First-principles data

[DFT-HSE06] MgZn3Ge4As8 [#1]: highest zone-center phonon frequency of the computed cell = 313.9 cm⁻¹, mixing enthalpy with respect to Pna21 ZnGeAs2 and Pna21 MgGeAs2 = 5.350 meV per atom
[DFT (LDA)] Cu2HgBr2ClI [#1] (remark: doubtful: it includes the strain energy of another functional's geometry): E_f = -0.54 eV/atom
[AM05] Zr6Si2P [#189]: average DOS within approximately ±0.2 eV of the Fermi level = 0.323 states/eV per atom
[SevenNet-0 (machine-learned potential)] MgHgO2 [#166], ε_[0001] = +1.2%, uniaxial: atomic volume = 14.0 Å³/atom
[r2SCAN+SOC] HfPt2 [I4/mmm]: E_f = -1.07 eV/atom
[DFT-r2SCAN] Nb4InGeN2 [#187]: phonon contribution to the basal-plane electrical resistivity at 300 K = 34.38 μΩ·cm, phonon-limited resistivity along the c axis at 300 K = 158.2 μΩ·cm, EPC constant λ = 0.902, electron MFP at 300 K = 3.145 nm
[DFT-HSE06] Cs4TlCl5 [I4], -1.2% uniaxial strain along [100]: calculated lowest direct bandgap = 5.249 eV
[OFR2] Pt10InGa [#12]: average DOS within approximately ±0.4 eV of the Fermi level = 0.817 states/eV per atom, mixing enthalpy with respect to Cmmm Pt5In and Cmmm Pt5Ga = 7.368 meV per atom